crystal & space group & case & theory & remark & result & experimental value \\
\hline
AuBr & P42/ncm & sheet, 1 layer & HSE06@PBE & - & electron affinity χ 2.9 eV & - \\
HfTaMoSi6 & P2 & Pb substituting for Ta, 1 in 4 & DFT (PBEsol) & - & DOS within ~0.4 eV of E$_{F}$ 0.343 states/eV per atom & - \\
scandium indium nitride (ScInN$_{2}$) & R$\bar{3}$m & (10$\bar{1}$0)-oriented surface, 4.7 Å thick film & DFT (PBE) & - & avg. NN distance r$_{NN}$ 2.094 Å; separation of the film's two opposite outermost atomic planes 3.627 Å; shortest interatomic distance 1.992 Å & - \\
Ge1 Si7 Ti8 & C2/m & Sn$_\text{Si}$ defect (site 2 of 5), substitution level 1/14 & r2SCAN meta-GGA & doubtful: it includes the strain energy of another functional's geometry & ΔE$_{sub}$ 1.1 eV & - \\
sodium cobalt ruthenium oxide (Na$_{2}$CoRuO$_{4}$) & C2/m & (010)-oriented surface, 7.6 Å thick film & PET-OMat-S (machine-learned potential) & - & γ$_{surf}$ 1.1 J/m^2 & - \\
rubidium cadmium arsenide (RbCd$_{4}$As$_{3}$) & R$\bar{3}$m & (11$\bar{2}$0)-oriented surface, 6.7 Å thick film & SevenNet-l3i5 (machine-learned potential) & - & γ$_{surf}$ 0.3 J/m^2 & - \\
Ge3 S1 Se3 Sn1 & R3m & - & r2SCAN meta-GGA & - & calculated largest energy gap near the Fermi level 0.315 eV; calculated highest occupied to lowest unoccupied eigenvalue gap 0.315 eV & - \\
scandium aluminum nitride (Sc$_{3}$AlN$_{4}$) & Pmmm & - & DFT (PBE) & - & lattice parameter a 3.119 Å; b 4.468 Å; cell length c 6.229 Å; ρ$_{calc}$ 4.168 g/cc; avg. NN distance r$_{NN}$ 2.176 Å; average distance between Sc and its 6 nearest neighbours 2.230 Å & - \\
tungsten molybdenum boride (WMoB$_{2}$) & I$\bar{4}$m2 & - & DFT (PBEsol) & - & lowest zone-center optical phonon frequency (negative if imaginary) 139.9 cm^-1 & - \\
Ba1 S2 Te1(100) & P$\bar{4}$2$_{1}$m & 7.2 Å thick film & DFT (PBE) & - & ionization energy 5.4 eV & - \\
ThNi$_{2}$ intermetallic & Fd$\bar{3}$m & Au$_\text{Ni}$ defect, substitution level 1/16 & vdW-DF-cx & - & DOS within ~0.4 eV of E$_{F}$ 1.075 states/eV per atom & - \\
L12 NiPt$_{3}$ & - & - & DFT (PBEsol) & - & V/N 14 A^3/atom & - \\
zirconium tin carbide (ZrSn$_{3}$C$_{4}$) & P$\bar{4}$3m & - & HSE06 hybrid DFT & - & calculated bandgap energy 2.7 eV & - \\
hafnium tin oxide (HfSnO$_{4}$) & Cmmm & V$_\text{O}^{0}$ defect (next to 1 Hf and 2 Sn), 24-atom supercell, elemental reference states & DFT (PBE) & - & E$_{form}$ 4.2 eV & - \\
WSn$_{2}$ intermetallic & P6$_{2}$22 & - & DFT-LDA & - & E$_{form}$ 0.4 eV/atom & - \\
dicobalt boride(101) & I4/mcm & 8.1 Å thick film & DFT-LDA & - & magnetization M 0.6 μB/atom & - \\
Ag1 B1 P2 S6 & C2 & freestanding sheet, number of layers: 1 & rVV10 & - & avg. NN distance r$_{NN}$ 2.059 Å; height difference Δz between the highest and lowest atoms 3.645 Å; lattice parameter a 5.605 Å; b 11.90 Å & - \\
Ca1 F2 Hf1 O2(11$\bar{2}$0) & R3m & 3.7 Å thick film & DFT (PBE) & - & ionization energy 5.8 eV & - \\
Cu1 In1 S1 Se1 & P3m1 & - & PET-MAD-S 1.6 (machine-learned potential) & - & V/N 23 A^3/atom & - \\
scandium aluminum nitride (Sc$_{4}$AlN$_{5}$) & C2/m & (100)-oriented surface, 18.0 Å thick film & optB88-vdW & - & electron work function 3.0 eV & - \\
tin silicide (Sn$_{3}$Si$_{7}$) & I$\bar{4}$m2 & Al$_\text{Sn}$ defect (next to 4 Sn), 6.67% Al doping & r2SCAN meta-GGA & - & DOS within ~0.4 eV of E$_{F}$ 0.125 states/eV per atom & - \\
scandium bismuth aluminum oxide (Sc$_{2}$BiAlO$_{6}$) & R3 & - & DFT (PBE) & - & harmonic mean of the directional hole effective masses 3.200 m0 & - \\
δ-Al3Ni2 & P-3m1 & - & PW91 & - & DOS within ~0.2 eV of E$_{F}$ 0.263 states/eV per atom & - \\
ZrSn2S5Se & P3m1 & Bi substituting for Se, 1 in 4 & DFT-LDA & - & calculated highest occupied to lowest unoccupied eigenvalue gap 0.000 eV & - \\
C1 Ge1 Si2(11$\bar{2}$0) & R3m & 6.7 Å thick film & revPBE & doubtful & DOS within ~0.2 eV of E$_{F}$ 0.319 states/eV per atom & - \\
Ge2 Hf1 O8 Zr1 & Pm & - & MACE-MPA-0 (machine-learned potential) & - & K$_{0}$ 92 GPa & - \\
C1 N4 Si2 & Aea2 & V$_\text{Si}^{0}$ defect, supercell of 28 atoms & DFT (PBEsol) & - & average outward displacement of the defect's nearest neighbors 0.200 Å; largest displacement magnitude among host-lattice atoms 1.164 Å & - \\
Ga5As3Sb2 & Cm & - & DFT (PBE) & - & lattice parameter a 13.92 Å; b 4.209 Å; cell length c 10.30 Å; ρ$_{calc}$ 5.163 g/cc; avg. NN distance r$_{NN}$ 2.536 Å; β angle of the conventional unit cell 119.5 degrees & - \\
Al5 As10 B2 Ga3 & R3m & - & PET-OMat-S (machine-learned potential) & - & V/N 22 A^3/atom & - \\
Ga1 In1 S1 Se1 & R3m & - & rev-vdW-DF2 & - & calculated largest energy gap near the Fermi level 0.465 eV; calculated highest occupied to lowest unoccupied eigenvalue gap 0.465 eV & - \\
cubic tungsten monocarbide & - & - & r2SCAN meta-GGA & - & calculated bandgap energy 0.0 eV & band gap = 0 eV (cubic, a metal, no gap) \\
gallium aluminum oxide (Ga$_{3}$AlO$_{6}$) & Cm & Zn$_\text{Ga}$ defect (site 2 of 3), 11.1% Zn doping & DFT (PBEsol) & - & lattice parameter a 12.29 Å; b 3.027 Å; cell length c 5.758 Å; mean dopant-site bond length (CN = 6) 2.073 Å; relative change in mean atomic volume 0.729 % & - \\